Calculated properties

Within HSE06, PdLa2Mg2 [I4/mmm, No. 139] is found to have a frequency of the lowest Γ-point optical mode (negative values denote imaginary frequencies) of 50.44 cm^-1.
Within GGA-PBEsol, In4GeSb2S [I-42m, No. 121] is found to have a formation enthalpy of -0.11 eV per atom.
In2Al2N2PAs [Pmm2, No. 25] (ε_biax = +1% in the (100) plane) was studied in LDA, where its density of electronic states g(E) within roughly 0.2 eV on either side of the Fermi level equals 0.167 states/eV per atom.
Within PET-OMAD-S (machine-learned potential), Nb2Ta4C3 [P3m1, No. 156] is found to have a K0 of 217 GPa.